formula; space group; case; theory; mean nearest-neighbour (NN) spacing [Å]; shortest As nearest-neighbour distance [Å]; first-shell As bond distance (max.) [Å]
rhombohedral In₅AsAlP₇; R3m, no. 160; -3% (0001) biaxial strain, out-of-plane dimension fixed; r2SCAN; 2.440; 2.310; 2.356